Simulation summary

(100) Rh3GeBi2 surface (Cmc21, no. 36), 5.8 Å thin film by HSE06 => density of states within about 0.2 eV of the Fermi level 0.504 states/eV per atom